Calculated properties

The reaction O(surface) + Cl2(g) → 2 Cl(surface) + 1/2 O2(g) on initially bare wurtzite ZnO(10-10) after substituting 2 Cl for each of 0.7 O per nm² (A = 1.34 nm² per surface cell) was studied in rev-vdW-DF2//r2SCAN+rVV10 (remark: not checked against measurements), where its integral reaction energy at this coverage, averaged from zero coverage equals -1.55 eV. Carbon in an interstitial position in Al7InN8 (Cm) (chemically ordered alloy) was studied in DFT-HSE06 (remark: a lower state may be missing; this method missed its lab check), where its highest stable charge q equals 4 e and its minimum stable charge q_min equals -2 e. Within DFT-HSE06, O on Cl's site in free-standing monolayer ZrNCl (β) (remark: a charge is only barely stable) is found to have a ground-state charge for electron chemical potential at midgap of -1 e, a highest accessible stable charge state q of 2 e and a most negative thermodynamically stable charge of -1 e. Within scalar-relativistic LDA, the Li + As system (two neutral atoms in free space) (lowest state found, E(AB) − E(A) − E(B)) (remark: not checked against measurements) is found to have an E_int at R = 1.4 Å of 4.098 eV, an E_int at R = 1.5 Å of 2.604 eV, an E_int at R = 1.6 Å of 1.188 eV, an E_int at R = 1.8 Å of -0.482 eV and an E_int at R = 2 Å of -1.535 eV. Gd-doped layered hexagonal Al0.67Sc0.33N (4.17% of cation sites, layers held flat) (stress-free, Al30Sc16Gd2N48 SQS supercell, one configuration) was studied in DFT-r2SCAN (remark: the same calculation in HSE06 missed its lab check; 4f levels left out), where its calculated band gap (counting any defect levels) equals 1.67 eV. Within DFT-HSE06, lead substituting for zinc in inverse spinel SnZn2O4 (P4122) (4c Wyckoff site, 4 O neighbors at an average of 1.99 Å, chemical potentials referenced to the elemental phases (Δμi = 0)) (remark: not checked against measurements) is found to have a defect formation energy E^f for a mid-gap Fermi level of 2.00 eV, an energetically most favorable charge state, Fermi level halfway between VBM and CBM of 1 e, an energy of formation for net charge +2 with the electron chemical potential at the VBM of -1.25 eV, an energy of formation for net charge +1 with the electron chemical potential at the VBM of 0.34 eV and an energy of formation for net charge 0 with the electron chemical potential at the VBM of 2.25 eV. the gas-phase reaction S(NEt2)2 → S(NHEt)(NEt2) + C2H4 was studied in CCSD(T)//PBE0-D3(BJ) (remark: not checked against measurements), where its enthalpy change of the reaction at 298 K equals 76.0 kJ mol⁻¹. Within scalar-relativistic r2SCAN, an isolated pair of neutral Y and Os atoms (lowest electronic state found, spin-unrestricted) is found to have a number of spin-up minus spin-down electrons with the atoms 0.9 Å apart of 1, a number of spin-up minus spin-down electrons with the atoms 1 Å apart of 1, a number of spin-up minus spin-down electrons with the atoms 1.1 Å apart of 1, a number of spin-up minus spin-down electrons with the atoms 1.2 Å apart of 1, a number of spin-up minus spin-down electrons with the atoms 1.3 Å apart of 1 and a number of spin-up minus spin-down electrons with the atoms 1.4 Å apart of 1. a 5-layer stack of MoS2 in AbA BcB AbA BcB CaC stacking (atomic planes listed from the bottom, A/B/C for anions and a/b/c for cations) was studied in rev-vdW-DF2 (remark: not checked against measurements), where its valence-band maximum (VBM) vs. vacuum above the slab equals -5.606 eV and its CBM energy referenced to the top-surface vacuum level equals -4.660 eV. Hydrogen in an interstitial position complexed with oxygen in an interstitial position in beta-Si3N4 (charge 0, spin 1/2, about C1 symmetry, nucleus: N with 3 Si at 1.74 Å, 2.53 Å from the atom with the most spin) was studied in DFT-HSE06 (remark: this charge is never the stable one), where its isotropic ¹⁴N hfcc equals 2.80 MHz, its nitrogen-14 anisotropic hyperfine parameter (A∥ − a)/2 equals 3.07 MHz, its CQ(¹⁴N) equals -2.39 MHz, its nuclear quadrupole coupling asymmetry η equals 0.07, its Voronoi atomic spin population ρ equals 0.050 electrons and its s-orbital spin population in the atom's PAW sphere equals 0.002 electrons. Within PBE0-D3(BJ)//ωB97X-D3(BJ), an intermediate in the gas-phase ligand metathesis ZrCl4 + Al(C2H5)3 → Zr(C2H5)Cl3 + Al(C2H5)2Cl (spin singlet, original and newly formed bonds coexisting) (remark: not checked against measurements) is found to have a ΔH_298 with respect to the isolated reactants of -90.0 kJ mol⁻¹. Within DFT-HSE06, interstitial H in zinc-blende GaAs (F-43m) (charge 0, spin 1/2, about C3v symmetry, nucleus: As with 1 H at 1.71 Å and 3 Ga at 2.42 Å, with the most spin) (remark: this charge is never the stable one) is found to have a ⁷⁵As NQCC of 67.5 MHz, a nuclear quadrupole coupling asymmetry η of 0.00, a Voronoi atomic spin population ρ of 0.347 electrons, a s-orbital spin population in the atom's PAW sphere of 0.013 electrons, a site-projected net spin of p character (PAW sphere) of 0.196 electrons and a d-projected spin magnetization within the atom's PAW sphere of 0.001 electrons. Aluminum substituting for silicon in TiSi2 (Cmcm) (4c Si position, closest atom Si at 2.38 Å) was studied in r2SCAN + defect scattering theory (remark: not checked against measurements), where its isotropic average of the dilute-limit defect resistivity per at.% equals 5.31 μΩ cm per at.%, its dilute-limit defect resistivity per at.% for current along a equals 3.81 μΩ cm per at.%, its b-axis residual resistivity per atomic percent in the dilute limit equals 8.92 μΩ cm per at.% and its residual resistivity increase per at.% of defects along [001], dilute limit equals 3.20 μΩ cm per at.%. the surface step SiF3I(ads) → SiF3(ads) + I(ads) on CsCl-structured RuSi(110) with mixed Ru/Si termination was studied in RPBE//rev-vdW-DF2 (remark: the reactant is unbound in this method, so this means little), where its transition-state energy relative to the adsorbed reactant equals 0.47 eV. hydrolytic cleavage of the gallium–nitrogen bond of the GaN model compound Ga(OH)2(H2O)-NHGa(OH)2(H2O) facilitated by aqueous NH3 (hydrolysis in 1 M etchant with 3 extra explicit solvent waters) was studied in LC-ωPBE-D3(BJ)/SMD//B3LYP-D4 (remark: this method missed its lab check; includes the metal's uptake of water; the metal may hold too few waters; forms with a further bridge, which can be much lower, were left out), where its free energy of the pre-reaction complex with respect to the isolated reactants at 25 °C equals -27.3 kJ mol⁻¹, its free energy change from the separate reactants to the Ga-N bond-breaking transition state at 25 °C equals 42.9 kJ mol⁻¹ and its ΔG(separated reactants → product complex) at 25 °C equals -36.9 kJ mol⁻¹. Within RPBE//rev-vdW-DF2, RuO(chd) adsorbed on Ru(0001) (chd: 1,3-cyclohexadiene) (remark: the same calculation in rev-vdW-DF2 missed its lab check) is found to have an energy of formation from Ru(s), CH4(g), H2O(g) and H2(g) of 7.71 eV.